DFT results

Al3CuRu in I4mm
functional: PBEsol
density of states within about 0.2 eV of the Fermi level: 0.284 states/eV per atom
shear modulus (Hill average): 81.15 GPa
Young's modulus (Hill average): 207.1 GPa
elastic constant C11: 226.3 GPa
elastic constant C12: 125.1 GPa
elastic constant C13: 107.5 GPa

SnPd2 in P-62m, (10-10) surface, 6.4 Å film
functional: r2SCAN
mean distance to the nearest neighbour: 2.671 Å
distance between the film's outermost nuclei: 4.482 Å
shortest distance between two atoms: 2.644 Å

Ge2N2O in Cmc21, Re substituting for Ge, 12.5% Re
functional: B3LYP
calculated widest gap near the Fermi level: 2.088 eV
calculated gap between filled and empty levels: 2.066 eV
net spin moment of the cell: 1 μB
largest spin moment on one atom: 0.448 μB

HfZrAg2 in Cmm2
functional: r2SCAN
volume: 19.7 Å³ per atom